Simulation summary

1. Mn3Cr9S16 (space group R3m): HSE06 computed band gap 1.1 eV
2. Ba2SrPt (space group Pnna): r2SCAN plasma frequency 1.49 eV, rms Fermi velocity 3.12 ×10⁵ m/s, resistivity times mean free path 75.0 ×10⁻¹⁶ Ω m², lowest plasma frequency 1.32 eV, highest plasma frequency 1.77 eV, resistivity times mean free path along best axis 51.2 ×10⁻¹⁶ Ω m²
3. tetragonal La<sub>2</sub>Cu<sub>3</sub>Ga<sub>4</sub>Al (space group P-4m2): r2SCAN nearest neighbours (Cu–Ga) 2.45 Å, nearest neighbours (Ga–Al) 2.57 Å, nearest neighbours (La–Ga) 3.23 Å
4. monoclinic Na<sub>2</sub>CaPuO<sub>4</sub> (space group P2/m): r2SCAN magnetic moment 0.0 μB per atom
5. BaCo3(P2O7)2 (space group P21/c): r²SCAN+U magnetic moment 0.0 μB per atom
6. orthorhombic Lu<sub>2</sub>Co<sub>2</sub>Pb (space group Cmmm): r2SCAN resistivity times mean free path along worst axis 80.7 ×10⁻¹⁶ Ω m²
7. monoclinic Mg<sub>2</sub>FeO<sub>3</sub> (space group Cm): r²SCAN+U electron mass (at 6° from [101]) 0.85 m_e, electron mass (at 5° from [10−1]) 1.0 m_e, electron mass (along b) 1.2 m_e
8. cubic RaSrMnWO<sub>6</sub> (space group F-43m): HSE06 computed band gap 3.2 eV
9. MnZn4Po5 (space group I-4): r²SCAN+rVV10 formation energy -0.3 eV per atom
10. Sm2Fe2O3Se2 (space group I4/mmm): r2SCAN bulk modulus 92 GPa
11. SrNiO3 (space group Pm-3m): r²SCAN+U unscreened plasma energy of free electrons 3.63 eV, lowest plasmon 3.99 eV, width of clear window above plasmon 0.00 eV, plasmonic quality −ε1/ε2 at 633 nm 0.53, sunlight absorbed by an opaque piece 48 %, daylight through a 10 nm film 64 %
12. K5I4Cl (space group Immm): HSE06 computed band gap 5.0 eV